First-principles data

When TlAgTe (space group I4/m, no. 87) is calculated with r²SCAN+rVV10, the bulk modulus K is 27 GPa.
When Sc3RhO (space group Cmcm, no. 63) is calculated with r2SCAN, the magnetic moment is 0.00 Bohr magnetons per atom.
We ran r²SCAN+rVV10 on the (110) surface of CuAlSnS4 (space group P4122) and found that its surface energy is 0.67 J/m^2.
We ran r2SCAN on PaPt3 (space group P63/mmc) and found that its density ρ is 18.85 g cm⁻³, its energy relative to competing phases is -78 meV atom⁻¹, its E_coh per atom is 6.91 eV atom⁻¹ and its total density of states (TDOS) at EF is 0.43 per eV per atom.
When SrCaYBiO6 (space group P-1, no. 2) is calculated with HSEsol, the formation enthalpy is -2.56 eV atom⁻¹.
We ran r2SCAN on the (10-10) surface of InAlO3 (space group P63/mmc) and found that its surface energy is 1.17 J/m^2.
We ran RPBE on a (101)-oriented surface of CaNb3O6 (space group Immm, no. 71) and found that its RPBE adsorption energy of H is -0.10 eV.
We ran r2SCAN on a (10-10)-oriented surface of Zr4Zn3 (space group P6/mmm, no. 191) and found that its surface energy is 1.76 J/m^2.